Computed values

Task: estimate the r2SCAN+rVV10 result for the band of the Ge-B stretch of BH2 bonded to two Ge (mixed with the skeletal bend at Ge bonded to B, Ge and two Si; the lower in wavenumber of 2 such; one mode per cell) at the reacting site after the step BH3(g) + H* → BH2* + H2(g) (at a surface Ge atom next to Ge) on Si(001)-(2×1) surface covered with adsorbed hydrogen (2.4 nm² surface cell) (remark: the product may have lower forms).
Answer: ω_harm 351 1/cm and harmonic vibrational frequency upon H-to-D isotopic substitution 327 1/cm

Q: What does DFT-PBEsol give for the band of the Hf-N stretch of N bonded to two C and Hf (mixed with the rock of CH3 bonded to N; one mode per cell) at the reacting site after the step O-Hf(C5H5)(NMe2)2* → O-HfH(C5H5)(NMe2)* + MeN=CH2 (earlier: HfCp(NMe2)3 binds at O-H and loses NMe2 as HNMe2) on (101)-oriented alpha-cristobalite SiO2 with 4.9 Q3 Si-OH surface sites per nm² (1.6 nm² surface cell) (remark: such values missed their lab check in r2SCAN+rVV10; the product may have lower forms)?
A: The ω_harm is 527 1/cm.